Computed values

B3H4NO5 (C2/c) by DFT-r2SCAN → energy offset between the first and second valence bands 0.14 eV
YCo2Ga2 (P4/nmm) by DFT-r2SCAN → ε1 at 633 nm -6.6, imaginary part of the dielectric constant at a wavelength of 633 nm 16
CaMg2Sb2 (P-3m1) by r²SCAN+rVV10 shifted to the HSE06 gap → refractive index in the long-wavelength limit 3.04, electronic part of the relative permittivity (εel) 9.23, refractive index at 589 nm 3.61, optical birefringence (λ → ∞) 0.066, birefringence at 589 nm 0.144, optical absorption edge at 1 μm⁻¹ (direct transitions only) 2.48 eV
Cr2PtRh (Pmm2) by DFT-r2SCAN → magnetization M 0.00 μB per atom